Simulation summary

Sn3S4Se2 [P3m1], Sb substituting for Se (site 1 of 2), 1 in 14 / PET-OMat-S (machine-learned potential) (remark: doubtful: it includes the strain energy of another functional's geometry) / substitution energy E_sub 1.64 eV
L12 Ni3Ge, Ru_Ge center, 1 of 8 replaced / r²SCAN+rVV10 / substitution energy E_sub 2.16 eV
La5P4S [C2/m], As_P center (site 1 of 2), 1 of 12 replaced / DFT-PBEsol / substitution energy E_sub 0.11 eV
Li4Ca2MgSi2N6 [C2/m], In_Si center, 1 of 4 replaced / MACE-MPA-0 (machine-learned potential) / substitution energy E_sub 4.85 eV
Hf4NiAl [I422], Ga_Al center, 1 of 4 replaced / PET-OMat-S (machine-learned potential) / substitution energy E_sub -0.37 eV
Y4SiGeS2 [I-4m2], As_Ge center, 1 of 4 replaced / SOGGA (remark: doubtful: it includes the strain energy of another functional's geometry) / substitution energy E_sub -1.52 eV
Cu7Zn [Fm-3m], Au_Zn center, 1 of 4 replaced / DFT-r2SCAN (remark: doubtful) / substitution energy E_sub 0.21 eV
IrRhZnAl [F-43m], Pt_Rh center, 1 of 8 replaced / PET-OMat-S (machine-learned potential) / substitution energy E_sub -0.17 eV